Formula  System  Theory  Remark  Result
amorphous SiO2 with 4.1 OH per nm²  reaction O-H* + (O)2WCl3* → (O)3WCl2* + HCl (later ligand exchange; following O-H* + WCl5 → O-WCl4* + HCl and then O-H* + O-WCl4* → (O)2WCl3* + HCl; the grafted W is bonded to two O of the surface), 1.45 nm² cell  rev-vdW-DF2//r²SCAN+rVV10  r2SCAN+rVV10 missed its lab check on barriers; may be largely strain; one patch of a glass that a learned potential made  ΔE‡ 1.17 eV; reverse reaction barrier relative to the adsorbed product state 0.40 eV
hydrogen-terminated silicon (110) with one Si-H bond per top-layer atom  etch step (*Si)(*SiH)2Si(OH) + HF(g) → (*Si)(*SiH)SiF(OH) + *SiH2 (HF breaking the Si-Si chain bond), 1.25 nm² cell  rev-vdW-DF2//r²SCAN+rVV10  r2SCAN+rVV10 missed its lab check on barriers  reaction barrier measured from the adsorbed initial state 1.76 eV; TS energy relative to isolated reactants 1.33 eV; activation energy of the reverse reaction 1.47 eV